Simulation summary

- Langmuir–Hinshelwood step HCOOH* + Cl* → HCOO* + HCl* on the (110) surface of Mo precovered with 5.3 Cl per nm², simulation cell of 1.12 nm² in the surface plane: r2SCAN+rVV10//rev-vdW-DF2 (remark: the same calculation in rev-vdW-DF2 missed its lab check on clean surfaces' barriers; the layer rearranges into a higher form than its reference, and a lower one may exist; only an estimate, as no saddle converged) activation barrier from the separately adsorbed reactants 0.95 eV
- the reaction CH3N(CH3)CHO* + O* → CH3N(CH3)CO* + OH* on Cu(111): RPBE//rev-vdW-DF2 activation barrier from the separately adsorbed reactants 0.88 eV
- reaction dmpd* + O* → CH3C(CH)CHC(CH2)CH3* + OH* on Ru(0001), dmpd: 2,4-dimethylpentadienyl: optB88-vdW//rev-vdW-DF2 (remark: the same calculation in rev-vdW-DF2 missed its lab check) activation barrier from the separately adsorbed reactants 1.51 eV
- elementary step cyclo[C(CHCH₃)CHCHCHCH]* + O* -> cyclo[C(CHCH₂)CHCHCHCH]* + OH* on the Ir(211) surface: r2SCAN+rVV10//rev-vdW-DF2 (remark: the same calculation in rev-vdW-DF2 missed its lab check) activation barrier from the separately adsorbed reactants 1.42 eV
- *Rh(CH₃)(PF₃)₂ + *H → *Rh(PF₃)₂ + *CH₄ on Rh(211): optB88-vdW//rev-vdW-DF2 (remark: the same calculation in rev-vdW-DF2 missed its lab check; the barrier may be far too high, as the path may not begin at the reactant's lowest pose) activation barrier from the separately adsorbed reactants 0.90 eV
- reaction SiCl* + H* → HCl* + Si* on Si-terminated hexagonal MoSi2(10-11): r2SCAN+rVV10//rev-vdW-DF2 (remark: the same calculation in rev-vdW-DF2 missed its lab check) activation barrier from the separately adsorbed reactants 1.96 eV
- elementary step AlH₃F* + TiF₃* → TiHF₃* + AlH₂F* on Al-terminated Al₃Ti(110): rev-vdW-DF2 (remark: this method missed its lab check) activation barrier from the separately adsorbed reactants 0.29 eV
- reaction between surface-bound TaNI₄ and one hydrogen adatom to give TaNI₃ and HI, both adsorbed, on the N-terminated (101̄1) face of epsilon-phase TaN: rev-vdW-DF2 (remark: this method missed its lab check; only an estimate, as no saddle converged) activation barrier from the separately adsorbed reactants 2.48 eV